HSE06 on r²SCAN+rVV10 geometries gives monolayer ZrSSe on monolayer GaSe, S-Zr-Se from the bottom, in AbbA BaC stacking (sites lettered from the bottom, anions in capitals, strained to a common lattice) (remark: not checked against measurements) a calculated E_gap of 1.30 eV.
optB88-vdW//rev-vdW-DF2 gives the reaction SiH4* → SiH3* + H* on Mo(321) precovered with 1.8 acac per nm² (1.67 nm² cell, acac: acetylacetonate) (remark: the same calculation in rev-vdW-DF2 missed its lab check on clean surfaces' barriers; the layer has a lower arrangement that the search missed) an activation energy of the reverse reaction from the separately adsorbed products of 1.68 eV and an apparent activation barrier, referenced to the gas-phase reactant of -1.46 eV.
hybrid DFT (HSE06) gives an interstitial C defect in the near-interface region of a SiO2/4H-SiC(11-20) stack (4.6 Å into the amorphous SiO2 from interface 2, bonded to 1 O + 1 Si at charge +2, bonded to 1 O + 2 Si at charge -2) (remark: one site in one model; a metastable level; includes a wider rearrangement of the stack; this method missed its lab check) a Fermi level above the 4H-SiC VBM at which charge states +1 and 0 have equal formation energy of 0.31 eV, a +1/0 defect level measured down from the conduction-band bottom of 4H-SiC of 2.83 eV, a (+1/0) charge transition level above the VBM of amorphous SiO2 of 2.51 eV and an EC − Et (+1/0, a-SiO2) of 4.96 eV.
PBEsol on r²SCAN+rVV10 geometries gives the short-circuited TiN(111)/Pca2_1-Hf0.5Zr0.5O2(001)/TiN(111) heterostructure with each electrode terminated by its Ti plane (8 cation planes thick, ordered alloy, rock-salt TiN strained to fit the film, abrupt single-domain model, polarization counted from cubic fluorite, with 1/2 O removed and 1/2 N added for each outermost cation at its top interface, polarized away from the top interface) (remark: not checked against measurements; the film became distorted at an interface) an out-of-plane internal field E_int in the film (positive if parallel to the polarization) of -3.6 MV/cm.
transition-state theory with Eckart tunneling on PBE0-D3(BJ)//ωB97X-D3(BJ) predicts that the gas-phase reaction MoH2Cp2 + Si(CH3)(OSiH3)3 → MoH2(CH3)Cp + Si(OSiH3)3(cyclo[CHCHCHCHCH]) (second reactant: a molecular model of a methyl; surface modeled: a low-k organosilicate) (remark: not checked against measurements) has a log10 rate constant (cm3 molecule-1 s-1, 100 °C, high-P limit) of -61.4, a log10 rate constant (cm3 molecule-1 s-1, 200 °C, high-P limit) of -51.9, a log10 rate constant (cm3 molecule-1 s-1, 300 °C, high-P limit) of -45.7 and a log10 rate constant (cm3 molecule-1 s-1, 400 °C, high-P limit) of -41.4.
DFT (PBEsol) predicts that the band of the symmetric W-F stretch of F bonded to Ru and W (one mode per cell) at the reacting site before the step WF5* → WF4* + F* (earlier: WF6 dissociates at its bond to F) on bare Ru(0001) surface (1.0 nm² cell) (remark: not checked against measurements) has an infrared intensity I⊥ (per cell, field perpendicular to the surface plane) of 5.2 km/mol.
HSE06 on r²SCAN geometries gives a single Ni impurity in hydrogenated a-SiC with 42% H (Fermi level at mid-gap) (remark: not checked against measurements; the glass is a bond-switching model) a lowest-energy charge state of 0.00 e.
PBEsol ΔSCF on HSE06 geometries predicts that a Si atom (bonded to 3 Si at 2.33 to 2.34 Å and 1 Ge at 2.38 Å; 2.6 Å from the defect's centre; 0.7 Å into the Si from the interface) at interstitial H (charge -1; 0.5 Å into the Si from the interface) in a stack of fully strained Si0.5Ge0.5 on Si(001) (remark: atoms' shifts narrowly missed their lab check; one small model of the interface; the frozen core made Si's shifts 12% too large in test molecules; includes this model's interface dipole) has a Si 2p XPS chemical shift relative to the average binding energy inside defect-free Si0.5Ge0.5 of -0.41 eV, a Si 2p core-level shift in the initial-state approximation, relative to the average for atoms inside the Si0.5Ge0.5 in the absence of the defect of -0.42 eV and a final-state contribution to the Si 2p binding-energy shift relative to the mean line inside defect-free Si0.5Ge0.5 of 0.01 eV.
r²SCAN on HSE06 geometries gives scandium replacing hafnium complexed with carbon replacing oxygen in HZO (Pc) (polar orthorhombic phase, Hf and Zr in alternate (001) planes, charge +2, spin 1/2, on the O site with 1 Hf and 2 Zr at a mean 2.11 Å, about C1 symmetry, nucleus: Hf with 7 O at 2.02 to 2.30 Å and 1 C at 2.66 Å, 2.66 Å from the atom with the most spin) an atomic spin population (Voronoi partitioning) of 0.000 electrons.
r²SCAN+rVV10 predicts that the removal of one surface atom as SiF3(g) on Si(111)-F surface with 3.5 nm⁻² of additional adsorbed F on top of one F per top Si atom (1.15 nm² cell) (remark: not checked against measurements; a rebuilt layer, which a real surface needn't reach; an upper bound) has an energy of removal at the most favourable site found, using surface ligands where any are needed of 3.20 eV.
RPBE//rev-vdW-DF2 predicts that decomposition of adsorbed CHCCHCH(O)CC to adsorbed CHCCHCHO and adsorbed C2 on the Rh(100) surface (remark: the saddle has no imaginary mode on a rigid slab) has an energy barrier for the surface reaction from the adsorbed initial state of 0.81 eV.
RPBE//r²SCAN+rVV10 predicts that the removal of one surface atom as TiI4(g) on TiSi2(C54)(001), rearranged from the bare surface, at 11.5 adsorbed I per nm² (1.57 nm² cell) (remark: not checked against measurements; a rebuilt layer, which a real surface needn't reach; an upper bound) has an energy of removal at the most favourable site found, using surface ligands where any are needed of -1.40 eV.